monoclinic TlAlS2 (space group C2/c, monoclinic); PBEsol; lowest q = 0 optical phonon frequency ν_opt (minus sign if imaginary) 25.97 cm^-1